rhombohedral Nb2VS3 [R32, rhombohedral] was studied in PET-OMAD-S (machine-learned potential), where its ΔEf equals -1.05 eV per atom.
Within MACE-MPA-0 (machine-learned potential), hexagonal InRuAs [P-62m, hexagonal] is found to have a ΔEf of 0.11 eV per atom.
rhombohedral Ba2AuCuAl6 [R-3m, rhombohedral] was studied in DFT-HSE06, where its ΔEf equals -0.27 eV per atom.
Within DFT-PBEsol, monoclinic ordered SrAl0.5In1.5 [Cm, monoclinic] is found to have a ΔEf of -0.44 eV per atom.
Within LAK, LaIrZn [P-6m2] (remark: doubtful: it includes the strain energy of another functional's geometry) is found to have a ΔEf of -0.66 eV per atom.
Within optB88-vdW, rhombohedral Al3B4N7 [R3m, rhombohedral] (remark: doubtful: it includes the strain energy of another functional's geometry) is found to have a ΔEf of -1.14 eV per atom.
Within DFT-HSE06, rhombohedral Ti2AlN [R-3m, rhombohedral] (remark: doubtful: it includes the strain energy of another functional's geometry) is found to have a ΔEf of -1.20 eV per atom.
rhombohedral NaZrS2 [R-3m, rhombohedral] was studied in DFT-HSE06, where its ΔEf equals -1.65 eV per atom.
tetragonal AgInGa4S4Se4 [P-42m, tetragonal] was studied in DFT-r2SCAN, where its ΔEf equals -0.69 eV per atom.
orthorhombic K2Li4BiAs [Pmm2, orthorhombic] was studied in rSCAN, where its ΔEf equals -0.64 eV per atom.
RhAl2 [Cmcm] was studied in DFT-HSE06, where its ΔEf equals -0.93 eV per atom.
tetragonal MoRu2Al [P4/mmm, tetragonal] was studied in DFT-PBEsol, where its ΔEf equals -0.35 eV per atom.